Simulation summary

## Co substituting for Si at the Σ9 (221)[1-10] symmetric tilt grain boundary in fluorite CoSi2, antisite coverage of 1 atom per 1.27 nm²
r2SCAN meta-GGA results
remark: not checked against measurements; a lower, rearranged form isn't counted
antisite-induced change in the ideal work of separation, per antisite atom, in the Rice-Wang model (negative if cohesion is weakened), antisite atom at the lowest-energy site on either fracture surface: -0.32 eV
ΔW_sep/A, antisite atom at its most stable site on either fracture surface: -0.04 J/m²
surface segregation energy of an antisite defect in bulk CoSi2, most stable site on either fracture surface, negative if bound: -0.97 eV

## Si substituting for Ni at the coincidence interface of Pnma NiSi(010) with Ta-terminated WC-type TaN(0001), 5:19 surface-cell coincidence at 7.4° rotation, TaN strained by 3.5% and -3%, one antisite atom per 1.42 nm²
RPBE results
remark: the same calculation in r2SCAN missed its lab check; an idealized interface, with no sites tried inside the TaN; a lower, rearranged form on a fracture surface isn't counted; the conductor would break within itself first
antisite-induced change in W_sep per atom, Rice–Wang thermodynamic model, antisite on the TaN fracture surface (negative if embrittling): -0.11 eV

## Sc in place of Al at the Al3Sc(111) / TaN(0001) (WC-type, Ta-terminated) coincidence interface, 1:4 surface-cell coincidence at 0° rotation, TaN strained by -1.6% and -1.6%, one antisite atom per 0.87 nm²
RPBE results
remark: the same calculation in r2SCAN missed its lab check; an idealized interface, with no sites tried inside the TaN; the conductor would break within itself first
antisite-induced change in W_sep per atom, Rice–Wang thermodynamic model, antisite on the TaN fracture surface (negative if embrittling): -0.39 eV

## Ir substituting for Al at the Σ5 (310)[001] symmetric tilt grain boundary in IrAl with the CsCl structure, antisite coverage of 1 atom per 0.85 nm²
RPBE results
remark: not checked against measurements
antisite-induced change in the ideal work of separation, per antisite atom, in the Rice-Wang model (negative if cohesion is weakened), antisite atom at the lowest-energy site on either fracture surface: 0.95 eV

## Ni in place of Al at the NiAl(110) / TaN(0001) (WC-type, Ta-terminated) coincidence interface, 13:20 surface-cell coincidence at 16.1° rotation, TaN strained by 1.5% and -0.6%, one antisite atom per 1.51 nm²
DFT (PBEsol) results
remark: the same calculation in r2SCAN missed its lab check; an idealized interface, with no sites tried inside the TaN; the conductor would break within itself first
antisite-induced change in W_sep per atom, Rice–Wang thermodynamic model, antisite on the NiAl fracture surface (negative if embrittling): 0.90 eV

## Ti replacing Si at the (113) twin boundary in C54-phase TiSi2, one antisite atom per 0.72 nm², with a the shortest axis and c the longest
DFT (PBEsol) results
remark: not checked against measurements; the fracture surfaces are metastable
ΔW_sep per antisite atom (Rice-Wang, negative for embrittlement), antisite atom at its as-cleaved position: 0.70 eV

## Rh substituting for Al at the Σ5 (310)[001] symmetric tilt grain boundary in CsCl-type RhAl, one antisite atom per 0.84 nm²
r2SCAN meta-GGA results
remark: not checked against measurements
antisite-induced change in the ideal work of separation, per antisite atom, in the Rice-Wang model (negative if cohesion is weakened), antisite atom at the lowest-energy site on either fracture surface: 0.02 eV
ΔW_sep/A, antisite atom at its most stable site on either fracture surface: 0.00 J/m²
surface segregation energy of an antisite defect in bulk RhAl, most stable site on either fracture surface, negative if bound: -1.01 eV

## NiSi (MnP-type), (111) twin boundary, Ni on Si site, antisite coverage of 1 atom per 1.14 nm²
RPBE results
remark: not checked against measurements; a lower, rearranged form isn't counted; the cut leaves faces that lie above the crystal's plain ones
ΔW_sep per antisite atom (Rice-Wang, negative for embrittlement), antisite atom at its as-cleaved position: 0.37 eV